Relaxed structures from a DFT study of H2 adsorbed on Si-terminated tetragonal WSi2(112) precovered with 9.6 Cl per nm²

They can include metastable forms and reference structures, such as a clean host or a free molecule. Learned potentials proposed many of the starting structures, and made any amorphous part.

A slab (Cl12H2Si60W24), relaxed in rev-vdW-DF2 with the first 48 atoms held:
98
Lattice="12.8777 0 0 -3.2607 9.6582 0 0 0 27.5" pbc="T T F"
Si 3.079 3.092 6
Si 9.518 3.092 6
Si -0.154 6.311 6
Si 6.285 6.311 6
Si 3.051 9.531 6
Si 9.49 9.531 6
Si 5.51 2.3 6.67
Si 11.949 2.3 6.67
Si 2.276 5.519 6.67
Si 8.715 5.519 6.67
Si -0.957 8.739 6.67
Si 5.482 8.739 6.67
W 1.479 1.485 7.322
W 7.918 1.485 7.322
W 4.685 4.705 7.322
W 11.124 4.705 7.322
W 1.451 7.924 7.322
W 7.89 7.924 7.322
Si 3.887 0.671 7.973
Si 10.326 0.671 7.973
Si 0.654 3.89 7.973
Si 7.093 3.89 7.973
Si 3.86 7.109 7.973
Si 10.299 7.109 7.973
Si 3.085 3.098 8.643
Si 9.524 3.098 8.643
Si -0.148 6.317 8.643
Si 6.29 6.317 8.643
Si 3.057 9.537 8.643
Si 9.496 9.537 8.643
W 5.493 2.283 9.294
W 11.932 2.283 9.294
W 2.26 5.503 9.294
W 8.699 5.503 9.294
W -0.973 8.722 9.294
W 5.465 8.722 9.294
Si 1.462 1.468 9.946
Si 7.901 1.468 9.946
Si 4.668 4.688 9.946
Si 11.107 4.688 9.946
Si 1.435 7.907 9.946
Si 7.874 7.907 9.946
Si 3.893 0.676 10.616
Si 10.332 0.676 10.616
Si 0.66 3.896 10.616
Si 7.099 3.896 10.616
Si 3.866 7.115 10.616
Si 10.304 7.115 10.616
W 3.062 3.091 11.214
W 9.501 3.091 11.213
W -0.163 6.317 11.247
W 6.276 6.317 11.247
W 3.06 9.518 11.255
W 9.499 9.519 11.255
Si 2.288 5.515 11.875
Si 8.727 5.516 11.875
Si -0.944 8.735 11.908
Si 5.495 8.735 11.908
Si 5.489 2.315 11.995
Si 11.928 2.315 11.995
Si 1.444 1.507 12.722
Si 7.883 1.507 12.721
Si 4.642 4.649 12.743
Si 11.081 4.649 12.744
Si 1.407 7.929 12.819
Si 7.846 7.929 12.819
W 3.92 0.731 13.185
W 10.359 0.731 13.186
W 0.701 3.93 13.159
W 7.141 3.93 13.158
W 3.856 7.137 13.225
W 10.295 7.137 13.225
Si 3.067 3.165 13.81
Si 9.506 3.165 13.81
Si -0.18 6.272 13.831
Si 6.258 6.271 13.831
Si 2.983 9.515 13.845
Si 9.422 9.515 13.845
Si 2.071 5.771 14.468
Si 8.509 5.772 14.468
Si -1.159 9.287 14.515
Si 5.279 9.286 14.515
Si 4.633 1.564 15.43
Si 11.071 1.564 15.43
Cl -0.068 3.045 15.42
Cl 6.372 3.044 15.414
Cl -1.529 6.233 15.551
Cl 4.911 6.23 15.552
Cl 1.9 5.884 16.545
Cl 8.339 5.883 16.544
Cl -1.158 9.196 16.588
Cl 5.282 9.194 16.588
Cl 3.386 2.774 16.665
Cl 9.821 2.775 16.663
Cl 5.395 0.285 16.894
Cl 11.832 0.288 16.898
H 6.879 3.406 18.724
H 6.221 3.754 18.826

A slab (Cl12H2Si60W24), relaxed in rev-vdW-DF2 with the first 48 atoms held:
98
Lattice="12.8777 0 0 -3.2607 9.6582 0 0 0 27.5" pbc="T T F"
Si 3.079 3.092 6
Si 9.518 3.092 6
Si -0.154 6.311 6
Si 6.285 6.311 6
Si 3.051 9.531 6
Si 9.49 9.531 6
Si 5.51 2.3 6.67
Si 11.949 2.3 6.67
Si 2.276 5.519 6.67
Si 8.715 5.519 6.67
Si -0.957 8.739 6.67
Si 5.482 8.739 6.67
W 1.479 1.485 7.322
W 7.918 1.485 7.322
W 4.685 4.705 7.322
W 11.124 4.705 7.322
W 1.451 7.924 7.322
W 7.89 7.924 7.322
Si 3.887 0.671 7.973
Si 10.326 0.671 7.973
Si 0.654 3.89 7.973
Si 7.093 3.89 7.973
Si 3.86 7.109 7.973
Si 10.299 7.109 7.973
Si 3.085 3.098 8.643
Si 9.524 3.098 8.643
Si -0.148 6.317 8.643
Si 6.29 6.317 8.643
Si 3.057 9.537 8.643
Si 9.496 9.537 8.643
W 5.493 2.283 9.294
W 11.932 2.283 9.294
W 2.26 5.503 9.294
W 8.699 5.503 9.294
W -0.973 8.722 9.294
W 5.465 8.722 9.294
Si 1.462 1.468 9.946
Si 7.901 1.468 9.946
Si 4.668 4.688 9.946
Si 11.107 4.688 9.946
Si 1.435 7.907 9.946
Si 7.874 7.907 9.946
Si 3.893 0.676 10.616
Si 10.332 0.676 10.616
Si 0.66 3.896 10.616
Si 7.099 3.896 10.616
Si 3.866 7.115 10.616
Si 10.304 7.115 10.616
W 3.062 3.091 11.213
W 9.5 3.091 11.214
W -0.163 6.316 11.247
W 6.276 6.317 11.247
W 3.06 9.519 11.255
W 9.499 9.518 11.255
Si 2.288 5.515 11.875
Si 8.727 5.515 11.875
Si -0.944 8.735 11.907
Si 5.495 8.735 11.908
Si 5.489 2.315 11.995
Si 11.928 2.315 11.995
Si 1.445 1.507 12.722
Si 7.883 1.508 12.721
Si 4.642 4.649 12.744
Si 11.081 4.649 12.744
Si 1.407 7.929 12.818
Si 7.846 7.929 12.819
W 3.921 0.73 13.185
W 10.36 0.731 13.185
W 0.702 3.93 13.159
W 7.14 3.93 13.159
W 3.856 7.136 13.225
W 10.295 7.136 13.225
Si 3.068 3.164 13.81
Si 9.507 3.165 13.81
Si -0.179 6.272 13.832
Si 6.26 6.271 13.83
Si 2.983 9.515 13.844
Si 9.422 9.515 13.844
Si 2.073 5.768 14.468
Si 8.511 5.769 14.467
Si -1.159 9.284 14.514
Si 5.278 9.29 14.516
Si 4.632 1.563 15.429
Si 11.071 1.563 15.43
Cl -0.068 3.044 15.419
Cl 6.367 3.047 15.42
Cl 4.912 6.238 15.549
Cl -1.528 6.231 15.551
Cl 1.906 5.877 16.546
Cl 8.342 5.885 16.545
Cl -1.158 9.193 16.587
Cl 5.278 9.199 16.589
Cl 3.371 2.767 16.657
Cl 9.822 2.773 16.663
Cl 5.392 0.291 16.901
Cl 11.831 0.284 16.896
H 5.224 4.532 18.592
H 5.924 4.798 18.656

A slab (Cl12H2Si60W24), relaxed in rev-vdW-DF2 with the first 48 atoms held:
98
Lattice="12.8777 0 0 -3.2607 9.6582 0 0 0 27.5" pbc="T T F"
Si 3.079 3.092 6
Si 9.518 3.092 6
Si -0.154 6.311 6
Si 6.285 6.311 6
Si 3.051 9.531 6
Si 9.49 9.531 6
Si 5.51 2.3 6.67
Si 11.949 2.3 6.67
Si 2.276 5.519 6.67
Si 8.715 5.519 6.67
Si -0.957 8.739 6.67
Si 5.482 8.739 6.67
W 1.479 1.485 7.322
W 7.918 1.485 7.322
W 4.685 4.705 7.322
W 11.124 4.705 7.322
W 1.451 7.924 7.322
W 7.89 7.924 7.322
Si 3.887 0.671 7.973
Si 10.326 0.671 7.973
Si 0.654 3.89 7.973
Si 7.093 3.89 7.973
Si 3.86 7.109 7.973
Si 10.299 7.109 7.973
Si 3.085 3.098 8.643
Si 9.524 3.098 8.643
Si -0.148 6.317 8.643
Si 6.29 6.317 8.643
Si 3.057 9.537 8.643
Si 9.496 9.537 8.643
W 5.493 2.283 9.294
W 11.932 2.283 9.294
W 2.26 5.503 9.294
W 8.699 5.503 9.294
W -0.973 8.722 9.294
W 5.465 8.722 9.294
Si 1.462 1.468 9.946
Si 7.901 1.468 9.946
Si 4.668 4.688 9.946
Si 11.107 4.688 9.946
Si 1.435 7.907 9.946
Si 7.874 7.907 9.946
Si 3.893 0.676 10.616
Si 10.332 0.676 10.616
Si 0.66 3.896 10.616
Si 7.099 3.896 10.616
Si 3.866 7.115 10.616
Si 10.304 7.115 10.616
W 9.504 3.089 11.232
W -0.157 6.297 11.236
W 9.481 9.524 11.234
W 3.083 3.097 11.28
W 6.285 6.316 11.271
W 3.046 9.514 11.278
Si 2.268 5.466 11.94
Si 8.719 5.514 11.883
Si -0.944 8.689 11.902
Si 5.458 8.76 11.899
Si 5.499 2.288 12.039
Si 11.931 2.31 12.004
Si 4.706 4.681 12.58
Si 1.426 1.447 12.658
Si 11.146 4.696 12.719
Si 1.412 7.933 12.724
Si 7.91 7.945 12.688
Si 7.907 1.503 12.769
W 10.303 7.145 13.136
W 3.873 0.684 13.165
W 10.353 0.709 13.175
W 0.7 3.913 13.222
W 7.164 3.962 13.168
W 3.883 7.102 13.202
Si 9.553 3.128 13.808
Si 9.472 9.504 13.83
Si 6.324 6.32 13.902
Si 3.193 9.443 13.853
Si 2.831 2.841 14.08
Si -0.648 6.096 14.405
Si 1.777 6.051 14.414
Si 8.758 5.641 14.516
Si 5.81 8.681 14.508
Si -1.032 8.925 14.519
Si 5.167 1.307 15.155
Cl -0.049 2.842 15.428
Cl 6.421 3.103 15.426
Cl 4.744 5.929 15.421
Si 11.059 1.424 15.451
Cl 3.165 3.134 16.186
Cl -1.172 5.629 16.376
Cl 1.939 6.472 16.465
Cl 5.394 8.825 16.549
Cl 8.38 5.726 16.568
Cl -1.067 8.971 16.588
Cl 9.802 2.525 16.745
Cl 11.895 0.091 16.836
Cl 5.331 0.597 17.075
H 11.206 4.042 19.235
H 11.315 4.598 19.728

A slab (Cl12H2Si60W24), relaxed in rev-vdW-DF2 with the first 48 atoms held:
98
Lattice="12.8777 0 0 -3.2607 9.6582 0 0 0 27.5" pbc="T T F"
Si 3.079 3.092 6
Si 9.518 3.092 6
Si -0.154 6.311 6
Si 6.285 6.311 6
Si 3.051 9.531 6
Si 9.49 9.531 6
Si 5.51 2.3 6.67
Si 11.949 2.3 6.67
Si 2.276 5.519 6.67
Si 8.715 5.519 6.67
Si -0.957 8.739 6.67
Si 5.482 8.739 6.67
W 1.479 1.485 7.322
W 7.918 1.485 7.322
W 4.685 4.705 7.322
W 11.124 4.705 7.322
W 1.451 7.924 7.322
W 7.89 7.924 7.322
Si 3.887 0.671 7.973
Si 10.326 0.671 7.973
Si 0.654 3.89 7.973
Si 7.093 3.89 7.973
Si 3.86 7.109 7.973
Si 10.299 7.109 7.973
Si 3.085 3.098 8.643
Si 9.524 3.098 8.643
Si -0.148 6.317 8.643
Si 6.29 6.317 8.643
Si 3.057 9.537 8.643
Si 9.496 9.537 8.643
W 5.493 2.283 9.294
W 11.932 2.283 9.294
W 2.26 5.503 9.294
W 8.699 5.503 9.294
W -0.973 8.722 9.294
W 5.465 8.722 9.294
Si 1.462 1.468 9.946
Si 7.901 1.468 9.946
Si 4.668 4.688 9.946
Si 11.107 4.688 9.946
Si 1.435 7.907 9.946
Si 7.874 7.907 9.946
Si 3.893 0.676 10.616
Si 10.332 0.676 10.616
Si 0.66 3.896 10.616
Si 7.099 3.896 10.616
Si 3.866 7.115 10.616
Si 10.304 7.115 10.616
W 3.072 3.086 11.218
W 9.51 3.09 11.242
W -0.159 6.303 11.244
W 9.49 9.532 11.238
W 6.275 6.321 11.282
W 3.051 9.519 11.259
Si 2.265 5.506 11.897
Si 8.732 5.519 11.881
Si -0.938 8.722 11.89
Si 5.476 2.306 12.006
Si 11.941 2.308 12.008
Si 5.488 8.728 11.967
Si 7.893 1.52 12.643
Si 1.469 1.488 12.71
Si 11.172 4.711 12.738
Si 1.392 7.884 12.747
Si 4.653 4.663 12.776
Si 7.896 7.942 12.813
W 10.337 7.15 13.124
W 3.903 0.69 13.195
W 10.355 0.729 13.21
W 0.716 3.915 13.199
W 7.159 3.897 13.161
W 3.813 7.135 13.157
Si 3.071 3.129 13.808
Si 9.558 3.144 13.817
Si 6.52 6.171 13.799
Si 2.967 9.484 13.831
Si 9.492 9.509 13.806
Si -0.459 6.153 14.318
Si 8.923 5.507 14.515
Si 2.007 5.862 14.457
Si -0.999 8.888 14.51
Si 5.185 9.598 14.616
Si 4.599 1.5 15.448
Cl 0.12 2.804 15.415
Cl 6.377 2.985 15.427
Cl 5.16 6.673 15.354
Si 11.169 1.472 15.46
Cl -1.005 5.687 16.302
Cl 8.47 5.699 16.545
Cl 2.268 5.88 16.529
Cl -1.152 8.936 16.577
Cl 3.379 2.707 16.689
Cl 10.062 2.73 16.749
Cl 5.164 9.527 16.686
Cl 11.853 0.068 16.85
Cl 5.304 0.185 16.901
H 10.711 4.712 19.436
H 10.656 5.46 19.475

A slab (Cl12H2Si60W24), relaxed in rev-vdW-DF2 with the first 48 atoms held:
98
Lattice="12.8777 0 0 -3.2607 9.6582 0 0 0 27.5" pbc="T T F"
Si 3.079 3.092 6
Si 9.518 3.092 6
Si -0.154 6.311 6
Si 6.285 6.311 6
Si 3.051 9.531 6
Si 9.49 9.531 6
Si 5.51 2.3 6.67
Si 11.949 2.3 6.67
Si 2.276 5.519 6.67
Si 8.715 5.519 6.67
Si -0.957 8.739 6.67
Si 5.482 8.739 6.67
W 1.479 1.485 7.322
W 7.918 1.485 7.322
W 4.685 4.705 7.322
W 11.124 4.705 7.322
W 1.451 7.924 7.322
W 7.89 7.924 7.322
Si 3.887 0.671 7.973
Si 10.326 0.671 7.973
Si 0.654 3.89 7.973
Si 7.093 3.89 7.973
Si 3.86 7.109 7.973
Si 10.299 7.109 7.973
Si 3.085 3.098 8.643
Si 9.524 3.098 8.643
Si -0.148 6.317 8.643
Si 6.29 6.317 8.643
Si 3.057 9.537 8.643
Si 9.496 9.537 8.643
W 5.493 2.283 9.294
W 11.932 2.283 9.294
W 2.26 5.503 9.294
W 8.699 5.503 9.294
W -0.973 8.722 9.294
W 5.465 8.722 9.294
Si 1.462 1.468 9.946
Si 7.901 1.468 9.946
Si 4.668 4.688 9.946
Si 11.107 4.688 9.946
Si 1.435 7.907 9.946
Si 7.874 7.907 9.946
Si 3.893 0.676 10.616
Si 10.332 0.676 10.616
Si 0.66 3.896 10.616
Si 7.099 3.896 10.616
Si 3.866 7.115 10.616
Si 10.304 7.115 10.616
W 3.067 3.093 11.227
W 6.278 6.304 11.233
W 3.046 9.525 11.24
W 9.496 9.512 11.245
W 9.52 3.082 11.261
W -0.169 6.318 11.287
Si 2.286 5.514 11.885
Si 8.684 5.49 11.941
Si 5.474 8.703 11.905
Si 5.497 2.304 11.995
Si -1.04 8.765 11.954
Si 11.96 2.245 12.068
Si 7.871 7.922 12.503
Si 1.513 1.529 12.627
Si 11.131 4.681 12.636
Si 7.919 1.479 12.731
Si 4.701 4.705 12.749
Si 1.46 7.942 12.686
W 3.862 7.151 13.144
W 10.356 0.621 13.192
W 3.911 0.718 13.185
W 7.109 3.898 13.181
W 0.729 3.957 13.156
W 10.254 7.134 13.283
Si 3.111 3.124 13.806
Si 9.454 3.279 13.808
Si 3.036 9.508 13.816
Si -0.084 6.292 13.926
Si 5.872 6.139 14.402
Si 2.374 5.591 14.524
Si 8.266 5.85 14.512
Si -0.587 8.66 14.514
Si 5.39 8.928 14.528
Si 8.892 8.953 14.469
Si 10.93 2.031 15.122
Cl 6.471 2.827 15.403
Cl -0.001 3.007 15.412
Si 4.672 1.437 15.452
Cl -1.651 5.96 15.456
Cl 5.262 5.622 16.346
Cl 8.484 5.489 16.566
Cl 1.949 5.688 16.568
Cl -0.806 8.781 16.578
Cl 5.36 8.902 16.595
Cl 8.808 8.95 16.557
Cl 3.42 2.551 16.74
Cl 5.548 0.148 16.852
Cl 10.264 2.203 17.06
H -1.172 4.817 18.571
H -0.891 5.514 18.589

A slab (Cl12H2Si60W24), relaxed in rev-vdW-DF2 with the first 48 atoms held:
98
Lattice="12.8777 0 0 -3.2607 9.6582 0 0 0 27.5" pbc="T T F"
Si 3.079 3.092 6
Si 9.518 3.092 6
Si -0.154 6.311 6
Si 6.284 6.311 6
Si 3.051 9.531 6
Si 9.49 9.531 6
Si 5.51 2.3 6.67
Si 11.949 2.3 6.67
Si 2.276 5.52 6.67
Si 8.715 5.52 6.67
Si -0.957 8.739 6.67
Si 5.482 8.739 6.67
W 1.479 1.485 7.322
W 7.918 1.485 7.322
W 4.685 4.705 7.322
W 11.124 4.705 7.322
W 1.451 7.924 7.322
W 7.89 7.924 7.322
Si 3.887 0.671 7.973
Si 10.326 0.671 7.973
Si 0.654 3.89 7.973
Si 7.093 3.89 7.973
Si 3.86 7.109 7.973
Si 10.298 7.109 7.973
Si 3.085 3.098 8.643
Si 9.524 3.098 8.643
Si -0.148 6.317 8.643
Si 6.29 6.317 8.643
Si 3.057 9.537 8.643
Si 9.496 9.537 8.643
W 5.493 2.283 9.294
W 11.932 2.283 9.294
W 2.26 5.503 9.294
W 8.699 5.503 9.294
W -0.973 8.722 9.294
W 5.465 8.722 9.294
Si 1.462 1.468 9.946
Si 7.901 1.468 9.946
Si 4.668 4.688 9.946
Si 11.107 4.688 9.946
Si 1.435 7.907 9.946
Si 7.874 7.907 9.946
Si 3.893 0.676 10.616
Si 10.332 0.676 10.616
Si 0.66 3.896 10.616
Si 7.099 3.896 10.616
Si 3.866 7.115 10.616
Si 10.304 7.115 10.616
W 9.513 3.088 11.216
W 6.271 6.307 11.249
W 3.05 9.523 11.232
W 3.089 3.082 11.287
W -0.162 6.326 11.29
W 9.48 9.521 11.268
Si 2.289 5.497 11.896
Si 8.709 5.508 11.893
Si 5.424 8.738 11.933
Si 11.912 2.298 12.015
Si -0.999 8.726 11.961
Si 5.533 2.256 12.053
Si 1.433 7.942 12.531
Si 1.45 1.509 12.629
Si 7.949 1.515 12.587
Si 4.762 4.741 12.688
Si 7.832 7.881 12.692
Si 11.078 4.653 12.805
W 3.905 0.669 13.217
W 10.324 0.678 13.207
W 0.715 3.887 13.175
W 7.171 3.936 13.18
W 10.235 7.133 13.159
W 3.851 7.165 13.184
Si 9.517 3.116 13.804
Si 3.094 3.225 13.809
Si 0.029 6.16 13.781
Si 9.399 9.468 13.845
Si 5.978 6.098 14.375
Si 8.452 5.868 14.471
Si 5.634 8.652 14.498
Si 2.42 8.885 14.462
Si 1.993 0.004 14.647
Si 2.415 5.539 14.579
Si 4.661 2.002 15.126
Cl 6.685 2.742 15.361
Cl -0.091 2.961 15.431
Cl -1.256 6.755 15.368
Si 11.012 1.471 15.461
Cl 5.426 5.569 16.347
Cl 8.722 5.851 16.544
Cl 2.064 8.677 16.513
Cl 5.323 8.894 16.543
Cl 2.061 5.316 16.62
Cl 9.801 2.671 16.717
Cl -1.296 9.625 16.711
Cl 11.733 0.159 16.913
Cl 4.119 2.291 17.084
H 6.989 3.686 18.604
H 7.227 3.093 19

A slab (Cl12H2Si60W24), relaxed in rev-vdW-DF2 with the first 48 atoms held:
98
Lattice="12.8777 0 0 -3.2607 9.6582 0 0 0 27.5" pbc="T T F"
Si 3.079 3.092 6
Si 9.518 3.092 6
Si -0.154 6.311 6
Si 6.285 6.311 6
Si 3.051 9.531 6
Si 9.49 9.531 6
Si 5.51 2.3 6.67
Si 11.949 2.3 6.67
Si 2.276 5.519 6.67
Si 8.715 5.519 6.67
Si -0.957 8.739 6.67
Si 5.482 8.739 6.67
W 1.479 1.485 7.322
W 7.918 1.485 7.322
W 4.685 4.705 7.322
W 11.124 4.705 7.322
W 1.451 7.924 7.322
W 7.89 7.924 7.322
Si 3.887 0.671 7.973
Si 10.326 0.671 7.973
Si 0.654 3.89 7.973
Si 7.093 3.89 7.973
Si 3.86 7.109 7.973
Si 10.299 7.109 7.973
Si 3.085 3.098 8.643
Si 9.524 3.098 8.643
Si -0.148 6.317 8.643
Si 6.29 6.317 8.643
Si 3.057 9.537 8.643
Si 9.496 9.537 8.643
W 5.493 2.283 9.294
W 11.932 2.283 9.294
W 2.26 5.503 9.294
W 8.699 5.503 9.294
W -0.973 8.722 9.294
W 5.465 8.722 9.294
Si 1.462 1.468 9.946
Si 7.901 1.468 9.946
Si 4.668 4.688 9.946
Si 11.107 4.688 9.946
Si 1.435 7.907 9.946
Si 7.874 7.907 9.946
Si 3.893 0.676 10.616
Si 10.332 0.676 10.616
Si 0.66 3.896 10.616
Si 7.099 3.896 10.616
Si 3.866 7.115 10.616
Si 10.304 7.115 10.616
W 3.072 3.086 11.218
W 9.51 3.09 11.242
W -0.159 6.303 11.244
W 9.49 9.532 11.238
W 6.275 6.321 11.282
W 3.051 9.519 11.259
Si 2.265 5.506 11.897
Si 8.732 5.519 11.881
Si -0.938 8.722 11.89
Si 5.476 2.306 12.006
Si 11.941 2.307 12.008
Si 5.488 8.728 11.967
Si 7.893 1.52 12.643
Si 1.469 1.488 12.71
Si 11.172 4.711 12.738
Si 1.392 7.884 12.747
Si 4.653 4.663 12.776
Si 7.896 7.942 12.812
W 10.336 7.15 13.124
W 3.903 0.69 13.195
W 10.354 0.73 13.21
W 0.716 3.915 13.198
W 7.159 3.897 13.161
W 3.813 7.135 13.157
Si 3.071 3.129 13.808
Si 9.558 3.144 13.818
Si 6.521 6.171 13.799
Si 2.967 9.484 13.831
Si 9.491 9.509 13.806
Si -0.459 6.153 14.316
Si 8.924 5.507 14.515
Si 2.007 5.862 14.457
Si -1 8.888 14.51
Si 5.185 9.598 14.617
Si 4.599 1.499 15.448
Cl 0.121 2.804 15.415
Cl 6.377 2.984 15.428
Cl 5.161 6.674 15.354
Si 11.168 1.472 15.46
Cl -1.005 5.686 16.3
Cl 8.469 5.699 16.546
Cl 2.268 5.88 16.529
Cl -1.152 8.935 16.577
Cl 3.379 2.706 16.689
Cl 10.063 2.73 16.75
Cl 5.163 9.528 16.687
Cl 11.853 0.068 16.849
Cl 5.304 0.184 16.901
H 10.701 5.454 19.411
H 10.684 4.711 19.518

A slab (Cl12Si60W24), relaxed in rev-vdW-DF2 with the first 48 atoms held:
96
Lattice="12.8777 0 0 -3.2607 9.6582 0 0 0 27.5" pbc="T T F"
Si 3.079 3.092 6
Si 9.518 3.092 6
Si -0.154 6.311 6
Si 6.285 6.311 6
Si 3.051 9.531 6
Si 9.49 9.531 6
Si 5.51 2.3 6.67
Si 11.949 2.3 6.67
Si 2.276 5.519 6.67
Si 8.715 5.519 6.67
Si -0.957 8.739 6.67
Si 5.482 8.739 6.67
W 1.479 1.485 7.322
W 7.918 1.485 7.322
W 4.685 4.705 7.322
W 11.124 4.705 7.322
W 1.451 7.924 7.322
W 7.89 7.924 7.322
Si 3.887 0.671 7.973
Si 10.326 0.671 7.973
Si 0.654 3.89 7.973
Si 7.093 3.89 7.973
Si 3.86 7.109 7.973
Si 10.299 7.109 7.973
Si 3.085 3.098 8.643
Si 9.524 3.098 8.643
Si -0.148 6.317 8.643
Si 6.29 6.317 8.643
Si 3.057 9.537 8.643
Si 9.496 9.537 8.643
W 5.493 2.283 9.294
W 11.932 2.283 9.294
W 2.26 5.503 9.294
W 8.699 5.503 9.294
W -0.973 8.722 9.294
W 5.465 8.722 9.294
Si 1.462 1.468 9.946
Si 7.901 1.468 9.946
Si 4.668 4.688 9.946
Si 11.107 4.688 9.946
Si 1.435 7.907 9.946
Si 7.874 7.907 9.946
Si 3.893 0.676 10.616
Si 10.332 0.676 10.616
Si 0.66 3.896 10.616
Si 7.099 3.896 10.616
Si 3.866 7.115 10.616
Si 10.304 7.115 10.616
W 3.072 3.086 11.218
W 9.51 3.09 11.242
W -0.159 6.303 11.244
W 9.49 9.532 11.238
W 6.275 6.321 11.282
W 3.051 9.519 11.259
Si 2.265 5.506 11.897
Si 8.732 5.519 11.881
Si -0.938 8.722 11.89
Si 5.476 2.306 12.006
Si 11.941 2.308 12.008
Si 5.488 8.728 11.967
Si 7.893 1.52 12.643
Si 1.469 1.488 12.71
Si 11.172 4.711 12.738
Si 1.392 7.884 12.747
Si 4.653 4.663 12.776
Si 7.896 7.942 12.813
W 10.337 7.15 13.124
W 3.903 0.69 13.195
W 10.355 0.729 13.21
W 0.716 3.915 13.199
W 7.159 3.897 13.161
W 3.813 7.135 13.157
Si 3.071 3.129 13.808
Si 9.558 3.144 13.817
Si 6.52 6.171 13.799
Si 2.967 9.484 13.831
Si 9.492 9.509 13.806
Si -0.459 6.153 14.318
Si 8.923 5.507 14.515
Si 2.007 5.862 14.457
Si -0.999 8.888 14.51
Si 5.185 9.598 14.616
Si 4.599 1.5 15.448
Cl 0.12 2.804 15.415
Cl 6.377 2.985 15.427
Cl 5.16 6.673 15.354
Si 11.169 1.472 15.46
Cl -1.005 5.687 16.302
Cl 8.47 5.699 16.545
Cl 2.268 5.88 16.529
Cl -1.152 8.936 16.577
Cl 3.379 2.707 16.689
Cl 10.062 2.73 16.749
Cl 5.164 9.527 16.686
Cl 11.853 0.068 16.85
Cl 5.304 0.185 16.901
